Calculated properties

## ZrCuIn (F-43m)
MACE-MPA-0 (machine-learned potential) results
atomic volume: 20.5 Å3/atom